Calculated properties

We ran r²SCAN+rVV10 on C10H8O5 (space group P-1) and found that its hole effective mass along the a axis is 7.6 m_0.
We ran r²SCAN+rVV10 on BaLaSb2Se6 (space group P21/c) and found that its hole eff. mass (32° from [10−1]) is 0.42 m_0, its hole eff. mass (29° from [101]) is 1.7 m_0 and its b-axis hole effective mass is 4.9 m_0.
When Rb3NaCu2Cl8 (space group C2/m) is calculated with r²SCAN+rVV10, the b-axis hole effective mass is 0.81 m_0 and the mh* (∥ c) is 36 m_0.
We ran r²SCAN+rVV10 on AgC2N3 (space group Pnma) and found that its hole effective mass along the a axis is 1.4 m_0, its mh* (∥ c) is 3.9 m_0 and its b-axis hole effective mass is 5.6 m_0.